DFT results

compound  space group  system  functional  result
ordered CdSe0.2Te0.8  C2/m  -  WC  DOS near EF (about ±0.2 eV) 0.332 states/eV per atom
Co8GeN  P-42m  -  GGA-PBEsol  DOS near EF (about ±0.2 eV) 1.070 states/eV per atom; spin polarization P close to the Fermi level -27.89 %; largest atomic spin magnetic moment 1.299 μ_B
TiSe2  -  sheet  GGA-PBE  DOS near EF (about ±0.2 eV) 0.273 states/eV per atom; average in-plane Young's modulus Y2D 57.93 N/m
MgSnGe2Sb4  Cm  -  r²SCAN  DOS near EF (about ±0.2 eV) 0.374 states/eV per atom
FeIrPtNi  P2/m  in the FeCoPtNi lattice  GGA-PBE  DOS near EF (about ±0.2 eV) 1.080 states/eV per atom; mean Fermi speed 3.520 10⁵ m/s; spin polarization P close to the Fermi level -22.12 %; largest atomic spin magnetic moment 2.600 μ_B
ordered HgS0.5Te0.5  R3m  [11-20] axis strained uniaxially by +0.75%  DFT-LDA  DOS near EF (about ±0.2 eV) 0.073 states/eV per atom; E_strained − E_unstrained 0.156 meV atom⁻¹; tension-positive uniaxial stress 0.303 GPa
rutile WO2  P4_2/mnm  (001) biaxial strain, ε = +1.6%  WC  DOS near EF (about ±0.2 eV) 0.275 states/eV per atom
L12 Fe3Ni  -  [001] axis strained uniaxially by +1%  GGA-PBEsol  DOS near EF (about ±0.2 eV) 1.415 states/eV per atom; mean Fermi speed 2.589 10⁵ m/s; spin polarization P close to the Fermi level 14.78 %; largest atomic spin magnetic moment 1.842 μ_B; E_strained − E_unstrained 0.386 meV atom⁻¹; tension-positive uniaxial stress 1.330 GPa